Calculated properties

| Compound | Symmetry | Functional | Result |
|---|---|---|---|
| EuZn2P2 | P-3m1, No. 164 | vdW-DF2 | formation energy -0.72 eV per atom |
| B19 TiPt | Pmma | r²SCAN+D4 | spin moment of Ti 0.33 μB |